Simulation summary

| compound | case | functional | remark | result |
|---|---|---|---|---|
| amorphous phase of In-Ga-Zn-O with 1:4:1 cation stoichiometry | O atom (bonded to 3 Ga; 3.25 Å from the defect) at an O vacancy with one H 2.0 Å away (charge -1; as H on metal; the missing O was bonded to 1 In and 2 Ga; the metals nearest to the vacant site are Ga at 1.5 Å, In at 1.6 Å, Ga at 2.3 Å, Ga at 3.3 Å and Zn at 3.6 Å) | HSE06 on r²SCAN geometries | such values missed their lab check; a learned potential made the glass; metals trap two of the electrons, and in HSE06 such forms are almost never as stable as charge +1 | ¹⁷O quadrupole coupling C_Q (eQV_zz/h) 4.42 MHz |
| amorphous indium-zinc oxide (2:1 In:Zn) | O atom (bonded to 3 In and 1 Zn at 2.04 to 2.23 Å), quenched, defect-free, sample ID 7 | r²SCAN with semicore states | such values missed their lab check; a learned potential made the glass | ¹⁷O quadrupole coupling C_Q (eQV_zz/h) 2.28 MHz |
| amorphous gallium-zinc oxide (2:1 Ga:Zn) | O atom (bonded to 2 Ga and 1 Zn at 1.84 to 2.04 Å), quenched, defect-free, sample ID 8 | r²SCAN with semicore states | such values missed their lab check; a learned potential made the glass | ¹⁷O quadrupole coupling C_Q (eQV_zz/h) 5.24 MHz |
| amorphous phase of In-Ga-Zn-O with 2:3:1 cation stoichiometry | O atom (bonded to 2 In and 2 Ga at 1.95 to 2.30 Å), quenched, defect-free, sample ID 8 | LAK on r²SCAN geometries | such values missed their lab check; a learned potential made the glass | ¹⁷O quadrupole coupling C_Q (eQV_zz/h) 2.27 MHz |
| amorphous gallium-zinc oxide (1:1 Ga:Zn) | O atom (bonded to 1 Ga and 2 Zn; to 1 Ga and 3 Zn without the defect; 3.33 Å from the defect) at interstitial H (charge -1; as a hydroxyl; nearest metals Zn at 2.5 Å, Ga at 2.6 Å, Ga at 2.6 Å, Zn at 2.7 Å and Zn at 2.9 Å) | LAK on r²SCAN geometries | such values missed their lab check; a learned potential made the glass; metals trap two of the electrons | ¹⁷O quadrupole coupling C_Q (eQV_zz/h) 4.26 MHz |
| amorphous indium-zinc oxide (1:2 In:Zn) | O atom (neighbours Zn at 1.96 Å (which has 4 O), In at 2.06 Å (5 O), In at 2.09 Å (6 O); 2.58 Å from the defect) at an O vacancy with two H 4.3 Å away (charge 0; as two H on metals; the missing O was bonded to 4 In; the metals nearest to the vacant site are In at 2.2 Å, In at 2.7 Å, In at 2.7 Å, In at 2.9 Å and Zn at 3.0 Å) | r2SCAN meta-GGA | such values missed their lab check; a learned potential made the glass; includes a lasting rearrangement of the glass; the sign means little, as η is near 1 | ¹⁷O quadrupole coupling C_Q (eQV_zz/h) 3.57 MHz; electric field gradient asymmetry parameter 0.92 |
| amorphous phase of In-Ga-Zn-O with 3:1:1 cation stoichiometry | O atom (bonded to 3 In; 2.39 Å from the defect) at interstitial H (charge -1; as H on metal; nearest metals Zn at 1.9 Å, In at 1.9 Å, In at 2.1 Å, In at 3.1 Å and In at 3.2 Å) | LAK on r²SCAN geometries | such values missed their lab check; a learned potential made the glass; usually not the lowest form at this charge; includes a lasting rearrangement of the glass | ¹⁷O quadrupole coupling C_Q (eQV_zz/h) 5.59 MHz |
| amorphous indium-gallium oxide (2:1 In:Ga) | O atom (bonded to 1 In and 3 Ga; 3.63 Å from the defect) at an O vacancy (charge 0; the missing O was bonded to 1 In and 2 Ga; nearest metals In at 1.8 Å, Ga at 1.8 Å, Ga at 2.7 Å, Ga at 3.0 Å and In at 3.6 Å) | r2SCAN meta-GGA | such values missed their lab check; a learned potential made the glass; the structure isn't a minimum in HSE06; it may ionize in a larger cell | ¹⁷O quadrupole coupling C_Q (eQV_zz/h) 4.08 MHz; electric field gradient asymmetry parameter 0.56 |
| amorphous phase of In-Ga-Zn-O with 5:1:6 cation stoichiometry | O atom (bonded to 3 In and 1 Zn; 2.89 Å from the defect) at interstitial H (charge -1; as H on metal; nearest metals In at 1.9 Å, In at 2.1 Å, Zn at 2.7 Å, Zn at 2.9 Å and In at 3.1 Å) | HSE06 on r²SCAN geometries | such values missed their lab check; a learned potential made the glass; usually not the lowest form at this charge | ¹⁷O quadrupole coupling C_Q (eQV_zz/h) 2.21 MHz |
| amorphous In-Ga-Zn oxide (In:Ga:Zn = 2:1:3) | O atom (bonded to 1 In and 2 Zn; 3.88 Å from the defect) at an O vacancy (charge 0; the missing O was bonded to 2 In and 1 Zn; nearest metals In at 2.0 Å, Zn at 2.3 Å, In at 2.6 Å, Zn at 2.6 Å and In at 3.0 Å) | LAK on r²SCAN geometries | such values missed their lab check; a learned potential made the glass; it may ionize in a larger cell; the sign means little, as η is near 1 | ¹⁷O quadrupole coupling C_Q (eQV_zz/h) -2.08 MHz |
| amorphous indium-gallium oxide (1:2 In:Ga) | O atom (bonded to 1 In and 2 Ga; 3.87 Å from the defect) at an O vacancy holding one H (charge +1; as H on metal; the missing O was bonded to 3 Ga; nearest metals Ga at 1.7 Å, Ga at 1.9 Å, Ga at 2.2 Å, In at 3.2 Å and Ga at 3.7 Å) | LAK on r²SCAN geometries | such values missed their lab check; a learned potential made the glass; includes a lasting rearrangement of the glass | ¹⁷O quadrupole coupling C_Q (eQV_zz/h) 4.95 MHz |
| amorphous gallium-zinc oxide (1:2 Ga:Zn) | O atom (neighbours Zn at 1.94 Å (which has 4 O), Ga at 1.95 Å (4 O), Zn at 1.99 Å (4 O), Zn at 2.06 Å (5 O); 3.65 Å from the defect) at interstitial H (charge -1; as H on metal; nearest metals Zn at 1.7 Å, Ga at 1.7 Å, Ga at 2.7 Å, Zn at 2.8 Å and Zn at 3.1 Å) | r2SCAN meta-GGA | such values missed their lab check; a learned potential made the glass; usually not the lowest form at this charge | ¹⁷O quadrupole coupling C_Q (eQV_zz/h) 2.23 MHz; electric field gradient asymmetry parameter 0.53 |
| amorphous phase of In-Ga-Zn-O with 1:3:2 cation stoichiometry | O atom (bonded to 1 Ga and 3 Zn; 3.99 Å from the defect) at an O vacancy (charge 0; the missing O was bonded to 1 In and 2 Ga; nearest metals Ga at 1.8 Å, In at 1.8 Å, Ga at 2.8 Å, Ga at 3.3 Å and Zn at 3.3 Å) | LAK on r²SCAN geometries | such values missed their lab check; a learned potential made the glass | ¹⁷O quadrupole coupling C_Q (eQV_zz/h) 2.90 MHz |
| Ga2O3 in the amorphous state | O atom (bonded to 3 Ga; 2.84 Å from the defect) at an O vacancy (charge 0; the missing O was bonded to 3 Ga; nearest metals Ga at 1.4 Å, Ga at 1.7 Å, Ga at 2.3 Å, Ga at 3.0 Å and Ga at 3.6 Å) | r2SCAN meta-GGA | such values missed their lab check; a learned potential made the glass | ¹⁷O quadrupole coupling C_Q (eQV_zz/h) 4.96 MHz; electric field gradient asymmetry parameter 0.26 |
| amorphous In-Zn oxide (In:Zn = 1:3) | O atom (bonded to 2 In and 1 Zn; to 2 In and 2 Zn without the defect; 2.66 Å from the defect) at an O vacancy (charge +2; the missing O was bonded to 1 In and 4 Zn; nearest metals Zn at 2.0 Å, Zn at 2.1 Å, Zn at 2.3 Å, In at 2.4 Å and Zn at 3.0 Å) | HSE06 on r²SCAN geometries | such values missed their lab check; a learned potential made the glass; includes a lasting rearrangement of the glass | ¹⁷O quadrupole coupling C_Q (eQV_zz/h) -3.93 MHz |
| amorphous indium-gallium oxide (1:5 In:Ga) | O atom (bonded to 1 In and 2 Ga; 3.09 Å from the defect) at an O vacancy with one H 2.9 Å away (charge -1; as H on metal; the missing O was bonded to 4 Ga; the metals nearest to the vacant site are Ga at 1.4 Å, Ga at 1.5 Å, Ga at 2.4 Å, Ga at 3.5 Å and Ga at 3.8 Å) | HSE06 on r²SCAN geometries | such values missed their lab check; a learned potential made the glass; metals trap two of the electrons, and in HSE06 such forms are almost never as stable as charge +1 | ¹⁷O quadrupole coupling C_Q (eQV_zz/h) 6.50 MHz |
| amorphous In-Ga-Zn oxide (In:Ga:Zn = 3:2:1) | O atom (bonded to 4 In; 3.55 Å from the defect) at an O vacancy holding two H (charge +2; as one H on metal and a hydroxyl; the missing O was bonded to 1 In, 1 Ga and 1 Zn; nearest metals Zn at 1.9 Å, Ga at 1.9 Å, In at 2.3 Å, Ga at 3.3 Å and In at 3.7 Å) | LAK on r²SCAN geometries | such values missed their lab check; a learned potential made the glass | ¹⁷O quadrupole coupling C_Q (eQV_zz/h) 3.74 MHz |
| In2O3 in the amorphous state | O atom (bonded to 3 In; to 4 In without the defect; 3.40 Å from the defect) at an O vacancy (charge 0; the missing O was bonded to 3 In; nearest metals In at 1.8 Å, In at 2.0 Å, In at 2.6 Å, In at 3.5 Å and In at 3.8 Å) | HSE06 on r²SCAN geometries | such values missed their lab check; a learned potential made the glass; the structure isn't a minimum in HSE06 | ¹⁷O quadrupole coupling C_Q (eQV_zz/h) 3.72 MHz |
| amorphous phase of In-Ga-Zn-O with 4:1:1 cation stoichiometry | O atom (bonded to 3 In and 1 Zn at 2.08 to 2.43 Å), quenched, defect-free, sample ID 7 | LAK on r²SCAN geometries | such values missed their lab check; a learned potential made the glass | ¹⁷O quadrupole coupling C_Q (eQV_zz/h) -3.81 MHz |
| amorphous phase of In-Ga-Zn-O with 1:1:4 cation stoichiometry | O atom (bonded to 4 Zn; 3.14 Å from the defect) at an O vacancy with one H 4.2 Å away (charge -1; as H on metal; the missing O was bonded to 4 Zn; the metals nearest to the vacant site are Zn at 1.5 Å, Zn at 1.7 Å, In at 2.1 Å, Zn at 2.7 Å and Zn at 3.3 Å) | r2SCAN meta-GGA | such values missed their lab check; a learned potential made the glass; it may ionize in a larger cell; metals trap two of the electrons, and in HSE06 such forms are almost never as stable as charge +1 | ¹⁷O quadrupole coupling C_Q (eQV_zz/h) -2.33 MHz; electric field gradient asymmetry parameter 0.65 |
| amorphous Ga-Zn oxide (Ga:Zn = 5:1) | O atom (bonded to 3 Ga and 1 Zn; 3.88 Å from the defect) at an O vacancy (charge +2; the missing O was bonded to 2 Ga and 2 Zn; nearest metals Ga at 2.2 Å, Ga at 2.4 Å, Zn at 2.5 Å, Zn at 2.8 Å and Ga at 3.4 Å) | r2SCAN meta-GGA | such values missed their lab check; a learned potential made the glass | ¹⁷O quadrupole coupling C_Q (eQV_zz/h) 4.23 MHz; electric field gradient asymmetry parameter 0.53 |
| amorphous In-Ga-Zn oxide (In:Ga:Zn = 5:1:3) | O atom (bonded to 1 In and 3 Zn; 3.15 Å from the defect) at an O vacancy (charge 0; the missing O was bonded to 2 In and 2 Zn; nearest metals Zn at 1.5 Å, In at 1.9 Å, In at 2.0 Å, Zn at 2.9 Å and Zn at 3.5 Å) | r2SCAN meta-GGA | such values missed their lab check; a learned potential made the glass; the structure isn't a minimum in HSE06 | ¹⁷O quadrupole coupling C_Q (eQV_zz/h) -0.94 MHz; electric field gradient asymmetry parameter 0.34 |
| amorphous phase of In-Ga-Zn-O with 2:1:2 cation stoichiometry | O atom (bonded to 1 In, 1 Ga and 1 Zn; 3.22 Å from the defect) at an O vacancy (charge +2; the missing O was bonded to 1 In and 3 Zn; nearest metals Zn at 1.9 Å, Zn at 2.4 Å, Zn at 2.4 Å, In at 2.6 Å and Zn at 3.1 Å) | HSE06 on r²SCAN geometries | such values missed their lab check; a learned potential made the glass | ¹⁷O quadrupole coupling C_Q (eQV_zz/h) 5.05 MHz |
| amorphous InGaZnO4 | O atom (neighbours Ga at 1.83 Å (which has 4 O), Zn at 2.01 Å (4 O), In at 2.11 Å (4 O); 2.61 Å from the defect) at an O vacancy holding one H (charge -1; as H on metal; the missing O was bonded to 1 In, 1 Ga and 1 Zn; nearest metals Ga at 1.7 Å, Zn at 1.7 Å, In at 2.4 Å, Ga at 2.6 Å and In at 2.9 Å) | HSE06 on r²SCAN geometries | such values missed their lab check; a learned potential made the glass; it may ionize in a larger cell; metals trap two of the electrons, and in HSE06 such forms are almost never as stable as charge +1 | ¹⁷O quadrupole coupling C_Q (eQV_zz/h) 4.98 MHz; electric field gradient asymmetry parameter 0.35 |